{"compound": "intermetallic MgRh4Zn3(11-20)", "space_group": "R-3m", "system": "4.2 Å film", "method": "N12", "theoretical band gap [eV]": 0.0}
{"compound": "Sr4ZnIn", "system": "(110) film, about 8 Å thick, with Ga for the outermost In", "method": "HSE06", "theoretical band gap [eV]": 0.0}
{"compound": "Au2In6Sn", "space_group": "P-3m1", "system": "(10-10) surface, 16.1 Å film", "method": "HSE06", "theoretical band gap [eV]": 0.0}
{"compound": "intermetallic LaSc2Al2(100)", "space_group": "P4/mbm", "system": "12.8 Å film", "method": "HISS+SOC", "theoretical band gap [eV]": 0.0}